formula  space group  functional  result
C12H8CdN2O3S2  P-1  r2SCAN+rVV10  N 2p orbital occupancy per atom 3.6; normalized first moment of the occupied N 2p projected density of states about the VBM -4.52 eV; H 1s orbital occupancy per atom 0.7; normalized first moment of the occupied H 1s projected density of states about the VBM -6.08 eV; Cd 4d orbital occupancy per atom 10; normalized first moment of the occupied Cd 4d projected density of states about the VBM -6.81 eV
Ag2Cr3TaS8  P2/m  r2SCAN  Ag 4d orbital occupancy per atom 9.8; normalized first moment of the occupied Ag 4d projected density of states about the VBM -3.40 eV; Cr 3d orbital occupancy per atom 4.7; normalized first moment of the occupied Cr 3d projected density of states about the VBM -2.28 eV; Ta 5d orbital occupancy per atom 3.5; S 3p orbital occupancy per atom 4.7
Ba2Ga6O11  Pnnm  r2SCAN  O 2p orbital occupancy per atom 5.0; normalized first moment of the occupied O 2p projected density of states about the VBM -2.00 eV
C10H11Br3N4NiO  P-1  r2SCAN+rVV10  N 2p orbital occupancy per atom 3.5; normalized first moment of the occupied N 2p projected density of states about the VBM -5.55 eV; H 1s orbital occupancy per atom 0.6; normalized first moment of the occupied H 1s projected density of states about the VBM -6.91 eV; Br 4p orbital occupancy per atom 5.4; normalized first moment of the occupied Br 4p projected density of states about the VBM -2.04 eV